{"compound": "one added water molecule (whole or as two hydroxyls) in amorphous In-Ga-Zn oxide (In:Ga:Zn = 2:1:1)", "system": "at a site beside a void where it rests at charge 0 as a whole molecule, with O bonded to Zn at 2.11 Å, Fermi level at the conduction band minimum, against water vapour", "method": "HISS", "remark": "a learned potential made the glass; not checked against measurements, and a related check on crystals missed; without dispersion; one site in one model", "formation energy (charge 0) [eV]": -0.95}
{"compound": "Al(dmap)(CH3) adsorbed on Al-terminated θ-CuAl2(001)", "system": "dmap: 1-dimethylamino-2-propoxide", "method": "r²SCAN+rVV10//rev-vdW-DF2", "remark": "the same calculation in rev-vdW-DF2 missed its lab check", "formation energy (against Al(s), CH4(g), H2O(g), NH3(g) and H2(g)) [eV]": 2.76}
{"compound": "C14 Cr2Ta", "system": "r²SCAN geometry", "method": "HSE06", "product ρλ of resistivity and mean free path (constant mean free path, along a) [×10⁻¹⁶ Ω m²]": 14.8, "product ρλ of resistivity and mean free path (constant mean free path, along c) [×10⁻¹⁶ Ω m²]": 10.8, "product ρλ of resistivity and mean free path (constant mean free path, from the conductivity's mean over directions) [×10⁻¹⁶ Ω m²]": 13.2}
{"compound": "Si-terminated NiSi2(111) slab with Zn substituted at one Si site 4.6 Å below the surface", "method": "RPBE on rescaled rev-vdW-DF2 geometries", "remark": "the same calculation in rev-vdW-DF2 missed its lab check on pure metals", "substitution energy (Zn taken from solid Zn, Si returned to solid Si) [eV]": -0.25}
{"compound": "the reaction CH3NH2* → CH3NH* + H* on Mo(110)", "method": "harmonic transition-state theory on RPBE//rev-vdW-DF2", "log10 of the forward rate constant in s⁻¹ (200 °C)": 4.7, "log10 of the forward rate constant in s⁻¹ (300 °C)": 6.1, "log10 of the forward rate constant in s⁻¹ (400 °C)": 7.1, "log10 of the backward rate constant in s⁻¹ (300 °C, per site at unit coverages)": 0.1, "log10 of the reaction probability per collision from the gas (300 °C)": -5.2}
{"compound": "V_O + N near the interface of a-SiO2 on a-InGaZnO4", "system": "6.4 Å from interface 1 on the amorphous InGaZnO4 side", "method": "HISS", "remark": "one site in one model; a metastable level in HSE06; the glass itself may hold the carrier; includes a wider rearrangement of the stack; the same calculation in HSE06 missed its lab check", "transition level above valence band of amorphous InGaZnO4 (+2/+1) [eV]": 3.09}
{"compound": "diamond cubic Si", "space_group": "Fd-3m", "system": "Cr on Si's site, charge 0, spin 1, about Td symmetry, nucleus: Si with 3 Si at 2.35 Å and 1 Cr at 2.44 Å, 2.44 Å from the atom with the most spin, mean of 4 alike", "method": "r²SCAN on HSE06 geometries", "remark": "may be spin-contaminated; the isotropic part lacks core polarization", "isotropic ²⁹Si hyperfine coupling a [MHz]": 74.5, "axial ²⁹Si hyperfine coupling b (A∥ = a + 2b) [MHz]": 9.04}
{"compound": "the (-211) twin boundary in monoclinic HfO2", "method": "PBEsol", "remark": "not checked against measurements", "work of separation [J/m²]": 1.48}
{"compound": "gaseous Mg(OAc)⁻", "system": "singlet, anion of: (acetato)magnesium", "method": "ωB97X-D3(BJ)", "Mg-O distance (center to ligand) [Å]": 2.226, "O-Mg-O angle [degrees]": 60}
{"compound": "*NH3 + *Cl → *NH2 + *HCl on the mixed Al/Rh-terminated RhAl(110) surface", "method": "r²SCAN+rVV10//rev-vdW-DF2", "remark": "the same calculation in rev-vdW-DF2 missed its lab check; only an estimate, as no saddle converged", "activation barrier from the separately adsorbed reactants [eV]": 1.63}
{"compound": "electron-induced dipolar dissociation of gaseous (CH2SiH3)2 into H⁻ and SiH3CHCH2SiH3⁺", "system": "parent molecule: 1,4-disilabutane", "method": "r²SCAN-D4//ωB97X-D3(BJ)", "remark": "not checked against measurements", "thermochemical threshold energy at 0 K [eV]": 10.25}
{"compound": "Te + Hf system (two neutral atoms in free space)", "system": "lowest-lying state found, taken as positive with the positive pole at Hf", "method": "scalar-relativistic r²SCAN", "dipole moment (1.5 Å apart) [D]": -0.05, "dipole moment (1.6 Å apart) [D]": 1.03, "dipole moment (1.8 Å apart) [D]": 2.77, "dipole moment (2 Å apart) [D]": 3.39, "dipole moment (2.2 Å apart) [D]": 3.88, "dipole moment (2.4 Å apart) [D]": 4.49}
{"compound": "iPrOH adsorbed on bare β-Mo2N(001)", "system": "coverage 0.69 × 10¹⁴ cm⁻², molecular state", "method": "vdW-DF2", "remark": "the surface is metastable, as it has a lower form", "shortest bond from adsorbate O to surface Mo [Å]": 2.35}
{"compound": "Ag2Y", "space_group": "I4/mmm, tetragonal", "system": "r²SCAN geometry", "method": "PBEsol", "mean Fermi velocity [×10⁵ m/s]": 6.66}
{"compound": "amorphous In-Ga-Zn oxide (In:Ga:Zn = 5:1:6)", "system": "O atom (bonded to 1 In and 3 Zn; to 3 Zn without the defect; 2.62 Å from the defect) at interstitial H (charge -1; as H on metal; nearest metals Zn at 1.7 Å, In at 2.0 Å, In at 2.6 Å, Zn at 3.0 Å and Ga at 3.1 Å)", "method": "LAK on r²SCAN geometries", "remark": "such values missed their lab check; a learned potential made the glass; usually not the lowest form at this charge", "quadrupole coupling C_Q of ¹⁷O [MHz]": 1.55}
{"compound": "substitutional La on the Hf site with a paired O vacancy at the 180° domain boundary on the (100) plane in polar Pca2₁ HfO2", "system": "defect complex of charge +1 at (0.5, 0, 0.5) and (0.25, -0.25, 0.25) in the paraelectric parent cell, 3-coordinated O site, one per 51 Å² of wall, tetragonal pattern unreversed, polar layers unshifted, oxygen staying within its cation tetrahedron as the wall advances", "method": "HSE06 on r²SCAN+rVV10 geometries", "remark": "not checked against measurements; the defect changes its form as the wall passes; a layer can be half reversed, so the wall's places are only nominal; the wall slides freely from some places; the fixed cell favours places midway through a step; depends on the cell's width; uncorrected for its images' field, which can attract the wall", "barrier for the wall to step through the defect (easier direction) [eV]": 0.238, "barrier for the wall to step through the defect (harder direction) [eV]": 0.464, "highest overall climb for the wall to pass the defect (easier direction) [eV]": 0.683, "highest overall climb for the wall to pass the defect (harder direction) [eV]": 1.409}
{"compound": "aqueous-phase deprotonation step [PtCl(OH)3(H2O)2] → [PtCl(OH)4(H2O)]⁻ + H⁺", "method": "DLPNO-CCSD(T)/CBS//B3LYP-D4 plus ωB97M-V/SMD solvation with no outer waters and a literature proton hydration energy", "remark": "the same calculation in ωB97M-V/SMD missed its lab check; the method's mean absolute error on like measurements is 4.4 log units", "pKa at 25 °C": 4.7}
{"compound": "N + Cl system (two neutral atoms in free space)", "system": "lowest-energy electronic solution found", "method": "scalar-relativistic r²SCAN", "energy of the next electron configuration found above the lowest (0.1 Å apart) [eV]": 0.50, "energy of the next electron configuration found above the lowest (0.125 Å apart) [eV]": 0.42, "energy of the next electron configuration found above the lowest (0.15 Å apart) [eV]": 0.31, "energy of the next electron configuration found above the lowest (0.6 Å apart) [eV]": 0.60}
{"compound": "aniline adsorbed on α-cristobalite SiO2(101) with 2.4 OSiMe3 and 2.4 OH per nm²", "system": "coverage 0.61 × 10¹⁴ cm⁻², molecular state", "method": "ωB97M-V//r²SCAN+rVV10", "remark": "not checked against measurements; distant slab atoms move, so it may depend on the cell's size; one of several forms of this termination", "adsorption energy (negative if bound) [eV]": -0.90}
{"compound": "vitreous TiSi2O6", "system": "reaction Ti-O + H2O → Ti-OH + H-O of one molecule with one Ti-O bond, reaction at Ti in 4-fold O coordination, cleaving a representative 1.81 Å bond to O that links 1 Si and 1 Ti at an angle of 155°", "method": "rev-vdW-DF2 on r²SCAN+rVV10 geometries", "remark": "not checked against measurements; a learned potential made the glass; other bonds change too; the search is unsure in glasses with a metal", "energy of the molecule beside the bond before it reacts (relative to the free gas and the empty glass) [eV]": -0.41}
{"compound": "α-Al2O3", "space_group": "R-3c", "system": "Si on Al's site next to a vacancy of O, charge +1, atom: O with 1 Si at 1.80 Å and 3 Al at 1.89 to 2.06 Å, 1.8 Å from the defect", "method": "PBEsol ΔSCF on r²SCAN geometries", "remark": "such values missed their lab check", "core-level O 1s binding-energy shift (relative to the perfect crystal) [eV]": 0.55}
{"compound": "AuCu3-type In3Y", "space_group": "Pm-3m, cubic", "method": "RPBE + Boltzmann transport", "remark": "the same calculation in r2SCAN missed its lab check", "electron mean free path at 295 K, as ρλ over the phonon-limited resistivity [nm]": 7.63, "current-weighted electron mean free path at 295 K [nm]": 8.54}
{"compound": "individual Cu atom on an uncovered ZrN(100) substrate", "system": "no reaction with the surface", "method": "RPBE", "remark": "the same calculation in r2SCAN+rVV10 missed its lab check", "binding energy against the free atom (positive if bound) [eV]": 1.80}
{"compound": "CH3C(CH3)C(CH3)CH3 on Al-terminated RuAl(100)", "method": "rev-vdW-DF2", "remark": "this method missed its lab check", "adsorption energy (negative if bound) [eV]": -0.64, "formation energy (against CH4(g) and H2(g)) [eV]": 3.84}
{"compound": "SiCl2CH2CHCH2 adsorbed on the Co/Si-terminated CoSi(100) surface", "method": "rev-vdW-DF2", "net Bader charge on the adsorbate [e]": -0.24, "work function change on adsorption (one adsorbate per 1.17 nm²) [eV]": 0.34, "highest harmonic wavenumber of the adsorbate [cm-1]": 3071}
{"compound": "gaseous CHF3⁻", "system": "doublet, in loosely held pieces, anion of: trifluoromethane", "method": "ωB97X-D3(BJ)", "remark": "the ion is at best metastable", "zero-point energy [eV]": 0.473, "lowest harmonic wavenumber [cm-1]": 129, "highest harmonic wavenumber [cm-1]": 1764}
{"compound": "wurtzite Al0.75Sc0.25N containing 8.33 at.% gallium relative to total cations", "system": "zero external stress, random alloy modelled by one Al32Sc12Ga4N48 SQS, no domain walls", "method": "HSE06", "remark": "not checked against measurements", "piezoelectric constant e33 [C/m²]": 2.13, "piezoelectric constant e31 [C/m²]": -0.68, "piezoelectric constant e15 [C/m²]": -0.27, "piezoelectric constant e31,f of a clamped film [C/m²]": -1.76}
{"compound": "zinc-blende GaP", "space_group": "F-43m", "system": "Sn on P's site, charge -1, no free-carrier scattering", "method": "PBEsol (partly with r²SCAN force constants) + T-matrix and Boltzmann transport", "remark": "the same calculation in r2SCAN missed its lab check on dopants that give free carriers; the defect's scattering is probably a little low", "lattice thermal conductivity at 300 K (1e17 defects/cm³) [W/(m K)]": 95.9, "lattice thermal conductivity at 300 K (1e18 defects/cm³) [W/(m K)]": 89.0, "lattice thermal conductivity at 300 K (1e19 defects/cm³) [W/(m K)]": 65.7, "lattice thermal conductivity at 300 K (1e20 defects/cm³) [W/(m K)]": 35.9, "lattice thermal conductivity at 300 K (1e21 defects/cm³) [W/(m K)]": 15.9}
{"compound": "Ca and Hf co-doped wurtzite GaN (8.33% and 8.33% of cation sites, respectively)", "system": "0 GPa, one Ga40Ca4Hf4N48 quasirandom supercell, lowest of the unconstrained ferroelectric switching paths found, 48 formula units", "method": "r2SCAN", "remark": "not checked against measurements", "switching barrier [meV per formula unit]": 88.5}
{"compound": "hcp Ru (10-12)[1-210] symmetrical tilt grain boundary containing Sn", "system": "Ru-site substitution, solute areal density 1.46 nm⁻²", "method": "PBEsol + Landauer transport", "remark": "the same calculation in r2SCAN missed its lab check on pure metals' clean boundaries; may not be converged", "specific resistance added to the clean boundary's [fΩ m²]": 0.063, "specific resistance [fΩ m²]": 0.607, "mean electron reflection probability [%]": 51.3, "Landauer conductance per area [×10¹⁵ S/m²]": 0.8443}
{"compound": "amorphous oxide of Ga and Zn in the atomic ratio 1:5", "system": "11 O atoms (those within 4 Å of the defect) at interstitial H (charge -1; as H on metal; nearest metals Zn at 1.6 Å, Zn at 1.8 Å, Zn at 2.6 Å, Ga at 2.9 Å and Zn at 3.2 Å)", "method": "r2SCAN", "remark": "not checked against measurements; a learned potential made the glass; usually not the lowest form at this charge; without the cell's charged background, about 0.2 eV higher per unit of positive charge", "mean initial-state O 1s binding-energy shift (relative to the same atoms without the defect) [eV]": -0.24}
{"compound": "fcc Al(111) roughened by a compact island of about half a monolayer of its own atoms", "system": "surface area per cell: 111 Å²", "method": "r2SCAN", "remark": "not checked against measurements", "fraction of reflected electrons that keep their in-plane wavevector": 0.36, "fraction of electrons reflected into another band": 0.10}